DFT results

Within r²SCAN, Nb2V4Co3N3 (space group C2/c) is found to have a g(E_F) of 0.67 per eV per atom.